Relaxed structures from a DFT study of interstitial O near the interface of amorphous HfO2 on amorphous InGa3Zn2O8

They can include metastable forms and reference structures, such as a clean host or a free molecule. Learned potentials proposed many of the starting structures, and made any amorphous part.

A periodic cell (Ga60Hf80In20O321Zn40, charge -2), relaxed in HSE06:
521
Lattice="11 11 0 -11 11 0 0 0 25.96" pbc="T T T"
O 6.341 8.33 0.02
Ga 0.832 4.89 0.192
O -4.763 8.614 0.213
O 0.626 1.36 0.371
O 2.03 12.43 0.463
O 4.408 5.866 0.64
Ga -9.238 9.319 0.59
Ga 1.835 9.416 0.566
O -6.92 10.972 0.562
Zn -6.72 12.899 0.632
O 0.561 8.096 0.749
O 4.482 10.981 0.669
Ga 0.86 15.394 0.687
O 4.527 16.718 0.732
O -0.705 5.844 0.945
O -7.575 8.454 0.912
O 3.486 8.514 0.918
O 0.427 19.079 0.873
O -0.591 16.728 0.97
In -1.313 2.468 1.103
Zn 4.656 12.92 1.058
In -1.966 13.722 1.074
O 7.711 9.978 1.307
In -1.108 10.467 1.336
Zn -4.087 11.804 1.593
O 1.817 5.524 1.684
O -3.845 5.884 1.749
Zn 7.235 11.854 1.682
Zn 7.053 7.956 1.81
In 9.777 9.813 1.784
O 1.959 16.561 1.787
O -3.809 16.732 1.839
Zn -3.759 8.106 1.855
O -9.989 10.401 1.93
O 1.033 10.436 1.935
Ga -6.618 9.771 2.05
Ga 4.514 9.799 2.106
Ga -9.635 12.311 2.127
O 6.289 13.634 2.123
Zn 5.706 15.574 2.105
Ga 0.486 6.841 2.241
Ga 1.621 12.383 2.224
O -7.861 13.056 2.168
O -3.989 13.652 2.183
O -3.081 10.162 2.279
O 0.874 14.233 2.285
Ga 0.642 17.805 2.27
O -2.028 18.766 2.334
O 0.583 3.037 2.388
In 3.499 6.755 2.392
O -1.908 7.644 2.358
O -1.216 12.244 2.398
O 9.369 11.873 2.474
O 3.4 13.088 2.533
O -2.053 3.783 2.594
Ga -2.117 5.679 2.588
Ga -2.036 16.781 2.603
In 3.534 17.769 2.59
Zn 2.605 3.884 2.667
Zn -4.931 15.333 2.749
O -5.398 11.092 2.835
O -1.716 14.945 2.789
O -5.795 8.135 2.931
O 5.243 8.077 2.874
Zn 2.755 14.856 2.921
O 1.749 7.867 3.106
O 5.824 11.029 3.051
O 1.802 18.966 3.093
O 4.278 4.857 3.362
O -7.718 10.219 3.458
O 3.339 10.172 3.47
O 4.315 15.939 3.501
O -0.355 5.829 3.57
Zn 7.547 13.939 3.604
O -0.297 16.988 3.623
Ga 1.484 9.644 3.719
Ga -9.519 9.7 3.742
Zn -6.951 11.996 3.722
Ga 0.093 15.133 3.794
Ga 0.155 4.097 3.868
Zn 4.177 11.934 3.89
Zn -2.891 13.777 3.915
O -0.68 20.66 3.942
Ga -3.969 10.569 3.978
O -0.527 9.678 4.133
O -9.822 11.791 4.088
O 1.278 11.875 4.091
O -2.757 6.083 4.381
In -1.817 8.006 4.443
O -2.716 17.128 4.385
Ga 6.829 10.623 4.495
In -0.781 11.764 4.474
In 10.103 11.829 4.494
In -1.857 19.003 4.525
O 1.912 4.242 4.56
Ga 5.476 7.886 4.711
Ga -5.395 7.968 4.732
O -3.781 8.896 4.722
O 7.15 8.859 4.698
O 1.832 15.199 4.686
O -4.375 14.729 4.811
O 3.489 6.877 4.863
O -2.877 11.918 4.867
O 3.272 17.804 4.932
O -0.715 2.975 5.044
O 8.078 11.936 4.996
O -0.772 13.999 5.027
Ga 3.47 5.038 5.135
O 6.683 14.57 5.154
O -7.266 13.004 5.265
Ga 3.379 16.025 5.276
O 3.798 12.92 5.44
Ga -3.779 5.235 5.577
O 1.699 9.334 5.598
O -5.145 11.121 5.577
Ga -3.733 16.257 5.571
O 1.596 20.324 5.598
O -5.147 6.448 5.689
O 5.913 6.449 5.728
O 5.931 11.188 6.003
In -9.077 12.349 6
Zn -5.807 13.944 6.044
Ga 2.786 8.011 6.106
In 1.966 12.298 6.061
Ga 2.715 19.015 6.115
Zn 5.136 13.97 6.223
O -6.451 8.666 6.263
O 4.602 8.687 6.334
O -1.225 7.926 6.448
O -1.26 18.988 6.51
O -0.166 0.38 6.586
Zn 0.041 9.387 6.619
O -0.075 11.421 6.59
Ga -3.732 11.755 6.623
Zn 0.043 20.381 6.742
Ga -0.538 3.425 6.803
O 4.162 4.508 6.788
Ga -6.268 10.411 6.841
Ga 7.464 12.088 6.787
Ga -0.413 14.492 6.77
O 4.111 15.55 6.913
Ga 4.758 10.374 7.121
O -0.383 16.256 7.22
O 1.093 2.713 7.32
O -3.071 5.222 7.313
O -0.462 5.171 7.276
O -7.935 11.048 7.324
O 1.205 13.789 7.295
O -2.998 16.184 7.262
Zn -5.379 7.232 7.394
Zn 5.674 7.264 7.42
O 3.068 11.011 7.432
O -4.541 13.253 7.373
O -1.876 2.365 7.609
Ga -1.859 6.637 7.582
O 6.358 13.309 7.61
Ga -1.814 17.623 7.607
O 2.105 7.384 7.691
O -2.577 10.75 7.685
O -1.665 13.493 7.704
O 8.337 10.78 7.834
O 2.063 18.484 7.752
O 7.425 7.638 8.24
O -3.614 7.674 8.181
O -5.069 10.541 8.232
Ga 9.932 11.693 8.216
Ga -1.07 11.767 8.16
Zn 0.931 5.91 8.261
Zn 0.971 16.927 8.3
O 0.458 9.771 8.641
O 5.802 10.372 8.622
In -3.231 14.551 8.62
In -3.304 3.623 8.695
Ga 4.292 4.653 8.711
O 0.473 20.839 8.695
Ga -3.522 9.443 8.759
Ga 4.206 15.663 8.831
O 4.573 6.62 8.885
O -6.441 6.682 8.904
Ga 7.478 9.406 8.864
Ga 2.222 10.316 8.91
Ga -8.725 10.382 8.861
Zn 1.819 2.7 9.028
Zn -5.486 12.5 9.035
Zn 1.79 13.64 9.042
O -7.163 13.873 9.117
O -0.801 6.905 9.2
Zn 5.494 12.522 9.203
O 3.797 13.858 9.203
O -0.767 17.9 9.23
Ga 2.867 7.365 9.441
O -4.91 15.61 9.497
Ga 2.882 18.422 9.464
O 2.365 5.457 9.59
O 3.482 9.147 9.591
O -7.485 9.215 9.571
O 6.013 15.646 9.595
O 2.405 16.472 9.619
Ga -0.269 8.696 9.975
O -8.993 11.808 9.955
O 1.967 11.766 9.98
O -1.1 11.971 10.027
O -3.824 13.039 10.021
Ga -0.231 19.709 10.023
In -4.666 6.673 10.15
O -2.057 9.337 10.074
O 8.98 9.31 10.137
O 9.932 12.003 10.054
O 7.197 13.059 10.112
In 6.363 6.618 10.17
O -4.592 8.921 10.372
O -2.137 4.175 10.459
O 6.453 8.813 10.487
O -2.123 15.155 10.459
O 1.346 7.83 10.59
O 1.388 18.851 10.618
O 1.107 3.165 10.743
Ga -1.444 5.884 10.665
Ga 4.89 9.862 10.675
O -6.131 11.675 10.651
Ga -1.427 16.863 10.679
Ga -6.155 9.875 10.753
O 4.853 11.682 10.791
O 1.122 14.148 10.766
Ga -2.702 11.942 10.985
Ga 8.328 11.934 11.021
O -2.858 6.893 11.121
Zn 0.478 11.446 11.12
Zn -10.463 11.465 11.125
In -7.597 12.991 11.172
In 3.342 12.985 11.213
O -2.835 17.845 11.177
Ga 1.841 4.814 11.386
Ga 1.851 15.794 11.425
Zn -3.766 14.485 11.518
Ga -3.062 8.845 11.615
Zn 7.258 14.473 11.583
O 3.533 4.01 11.672
O -0.028 5.343 11.684
Ga 7.973 8.793 11.682
O 3.546 15.022 11.706
O -0.006 16.338 11.695
O 5.128 6.649 11.848
O 0.082 9.6 11.833
O 0.126 20.617 11.848
O -5.876 6.694 11.856
In -0.704 3.143 12.022
In -0.725 14.143 12.024
O -3.337 10.701 12.178
O 7.715 10.677 12.207
O -6.447 9.387 12.449
O 4.542 9.356 12.391
Ga 4.725 5.049 12.517
Ga 1.141 8.039 12.472
O -2.65 13.104 12.47
O 8.391 13.093 12.508
Ga 4.747 16.076 12.513
Ga 1.149 19.042 12.506
O 0.041 1.297 12.82
O 2.111 6.322 12.808
O 0.006 12.299 12.815
O 2.117 17.332 12.836
O -8.12 11.98 12.908
O 2.833 11.951 12.929
O -4.806 15.062 12.956
O 6.214 15.099 12.982
Zn -5.274 8.038 13.219
Zn 5.708 8.035 13.192
O 1.288 3.739 13.328
O -3.38 8.265 13.305
O 1.294 14.738 13.336
O -0.399 7.422 13.401
O 7.613 8.232 13.367
O -0.397 18.42 13.411
Zn -0.596 10.421 13.456
Zn 10.398 10.43 13.457
Zn 3.474 10.218 13.626
Zn -7.551 10.232 13.666
O -1.289 4.199 13.789
O -1.285 15.193 13.801
Hf 0.243 5.532 13.857
Hf 0.246 16.526 13.872
O 2.114 8.615 14.04
Hf 1.616 1.976 14.086
Hf -3.588 11.797 14.082
Hf 7.423 11.786 14.094
Hf 1.585 12.959 14.096
O 2.123 19.627 14.06
O 4.288 5.245 14.353
O 4.291 16.253 14.355
Zn -2.07 7.515 14.505
Zn -2.074 18.474 14.554
Hf 3.17 6.924 14.707
O -2.07 10.686 14.706
O 8.932 10.675 14.726
O -5.263 13.011 14.716
O 5.74 13.002 14.715
Hf 3.167 17.921 14.716
O -6.088 7.935 14.969
O 4.915 7.926 14.966
Hf -5.298 15 15.048
O -10.497 10.736 15.07
O 0.522 10.771 15.062
Hf 5.688 14.991 15.05
O -4.88 10.613 15.283
O 6.136 10.598 15.283
O -2.521 13.125 15.323
O 8.497 13.123 15.325
O 1.643 5.679 15.354
O 1.642 16.687 15.373
O -7.723 10.613 15.544
O 3.301 10.578 15.52
O -7.932 13.491 15.493
O 3.051 13.452 15.491
O -3.722 5.041 15.573
O -0.948 5.953 15.592
O -3.708 16.038 15.573
O -0.947 16.946 15.604
O 0.422 13.172 15.747
O 0.465 2.136 15.754
Hf -1.905 4.103 15.778
Hf -1.895 15.092 15.799
O -3.067 7.931 16.107
Hf 1.574 9.442 16.145
Hf -1.054 11.842 16.101
Hf 9.953 11.834 16.108
Hf -6.406 12.001 16.126
Hf 4.616 11.966 16.129
O -3.057 18.886 16.173
Hf 1.551 20.438 16.172
Hf -4.867 8.852 16.447
Hf 6.143 8.835 16.457
O 2.687 7.66 16.598
O 2.699 18.678 16.605
O -0.019 8.104 16.694
O -0.024 19.093 16.732
O -0.077 4.096 17.017
O -5.613 14.91 17.034
O 5.386 14.902 17.032
O -0.072 15.097 17.042
Hf 0.652 6.194 17.066
Hf 1.821 13.975 17.15
Hf 0.65 17.18 17.097
Hf 1.814 2.987 17.155
O -5.547 7.153 17.548
O -0.938 10.374 17.491
O 10.056 10.369 17.515
O 5.454 7.159 17.56
O -5.093 12.195 17.643
O 5.953 12.172 17.628
O -2.591 4.248 17.682
Hf -1.897 8.483 17.72
O -2.585 15.256 17.7
Hf -4.197 5.579 17.809
Hf -4.191 16.593 17.826
Hf -1.895 19.467 17.78
O -1.491 1.82 17.876
O 7.452 9.647 17.947
O -6.096 9.675 17.945
O -3.56 9.66 17.918
O 4.914 9.688 17.924
O -8.89 10.119 17.887
O 2.162 10.055 17.881
O -1.5 12.814 17.886
O -7.545 12.866 17.89
O 3.491 12.855 17.879
O 2.127 4.829 18.013
O 2.142 15.818 18.009
Hf -7.35 8.031 18.454
Hf 3.631 8.086 18.462
O 1.032 12.759 18.517
O 1.009 1.788 18.566
O -2.794 6.82 18.627
O -2.8 17.808 18.7
Hf -5.771 13.831 18.841
Hf 5.263 13.794 18.828
Hf -0.98 3.635 18.879
O -0.285 5.753 18.882
Hf -0.965 14.61 18.902
O -0.293 16.727 18.908
O 1.609 7.527 19.01
O 1.614 18.475 18.983
Hf -4.667 10.905 19.226
Hf 6.392 10.911 19.26
Hf -0.971 11.397 19.257
Hf 10.043 11.415 19.258
Hf -8.398 11.497 19.328
Hf 2.669 11.477 19.311
O -4.98 15.748 19.431
O 6.041 15.727 19.415
O -0.926 8.421 19.52
O -0.909 19.378 19.576
O 3.777 6.439 19.685
O 3.786 17.412 19.687
O 6.904 13.049 19.823
Hf 1.72 5.642 19.932
O -4.154 13.094 19.853
Hf 1.732 16.589 19.936
O -6.451 11.935 20
O 4.624 11.892 19.961
O -7.796 9.37 20.079
O 3.252 9.413 20.105
O -2.71 10.8 20.084
O 0.757 10.775 20.12
O 8.366 10.762 20.146
O -2.207 4.501 20.214
O -10.267 10.738 20.156
O -2.199 15.461 20.246
O 0.658 3.914 20.325
O 0.692 14.87 20.308
Hf -1.589 6.471 20.412
O 4.177 14.413 20.449
O -1.197 2.079 20.465
O -1.141 13.037 20.48
O -6.88 14.446 20.458
Hf -1.58 17.428 20.463
Hf 0.919 19.726 20.544
Hf 0.875 8.791 20.555
O -4.929 9.725 20.921
O 6.152 9.72 20.983
O -8.745 12.632 21.133
O 2.37 12.612 21.054
Hf 4.646 5.34 21.225
Hf 4.685 16.279 21.208
O 0.342 6.801 21.272
O -3.009 7.64 21.265
Hf 7.593 14.228 21.309
Hf -3.464 14.277 21.331
O 0.359 17.732 21.279
O -2.944 18.615 21.359
Hf 0.557 13.238 21.548
Hf 0.465 2.331 21.568
Hf -2.892 9.584 21.725
O 2.572 5.627 21.767
Hf -6.686 8.987 21.838
Hf 8.13 9.566 21.833
O 2.601 16.534 21.76
Hf 4.352 9.068 21.9
O -0.817 9.498 21.854
O -4.405 4.872 21.975
O -5.744 7.138 21.982
O 5.255 7.173 22.049
Hf -6.904 13.01 22.004
O -4.469 15.88 22
O -0.696 20.407 21.964
Hf 4.149 13.011 22.051
O 2.243 19.364 22.147
O 2.21 8.478 22.171
O -1.911 5.675 22.402
O -6.984 10.913 22.455
O 4.235 10.981 22.527
O -4.912 13.134 22.514
O 6.188 13.171 22.521
O -1.977 16.551 22.493
Hf -3.8 6.616 22.901
O -6.863 14.978 22.938
O 4.211 15.005 22.941
O -2.346 2.846 22.982
O 0.545 11.768 23.033
Hf -3.77 17.604 22.991
O 0.398 3.516 23.146
Hf 1.541 6.825 23.092
O -2.525 13.807 23.062
Hf 1.573 17.679 23.117
O 0.268 14.319 23.174
O 0.376 0.936 23.256
O -3.879 8.654 23.419
O -2.462 10.74 23.419
O 7.272 8.62 23.53
O 8.696 10.692 23.49
Hf -0.451 10.249 23.803
Hf -0.311 21.089 23.788
Hf -1.433 4.454 23.929
O 3.085 12.728 23.895
O 0.137 8.275 23.996
O -6.701 8.869 24.003
O 4.348 8.995 24.01
Hf -1.346 15.301 23.981
O 0.332 19.132 24.011
O -7.923 12.688 24.061
O 3.083 6.433 24.344
Hf -4.082 13.126 24.39
Hf 7.028 13.217 24.438
O 0.165 16.709 24.36
O 3.098 17.395 24.446
O 0.275 5.831 24.518
O 5.796 5.931 24.492
O -5.17 6.06 24.488
Hf -7.264 10.768 24.467
O -5.161 11.291 24.519
Hf 3.907 10.948 24.587
O 6.129 11.309 24.641
Hf 1.176 2.232 24.657
O -2.501 6.442 24.668
Hf 4.067 4.6 24.806
Hf 1.104 12.885 24.806
Hf 3.969 15.444 24.842
O -2.526 17.357 24.813
Hf -3.71 9.929 24.938
O -9.223 10.178 24.93
O 2.056 10.188 24.907
O -3.036 3.924 25.116
Hf 7.511 9.931 25.142
Hf 4.637 7.527 25.349
Hf -6.36 7.428 25.397
O -5.68 14.017 25.447
O 5.309 13.978 25.425
O -2.969 14.708 25.366
O 2.171 14.861 25.416
Hf -0.788 18.2 25.403
O -0.373 3.527 25.544
O 2.297 3.841 25.494
Hf -0.897 7.391 25.471
O -0.347 11.446 25.466
O -1.412 20.334 25.499
O -1.852 9.239 25.652
O -0.377 14.232 25.71
Zn -3.83 5.495 25.854
O -3.151 11.944 25.872
O 8.211 12.316 25.891
Zn -3.91 16.389 25.923
